When Mn3Se4 (space group Fd-3m, no. 227) (on the lattice of Ni3Se4) is calculated with GGA-PBEsol, the K0 is 99 GPa.
We ran GGA-PBEsol on HfPt3 (space group Pm-3m, no. 221) (on the lattice of CrPt3) and found that its K0 is 402 GPa.
When Al3As2P (space group P-3m1, no. 164) is calculated with PET-OMat-S (machine-learned potential), the K0 is 89 GPa.
When AlInNa2S4 (space group I-4, no. 82) (on the lattice of Na2InAlSe4) is calculated with GGA-PBEsol, the K0 is 17 GPa.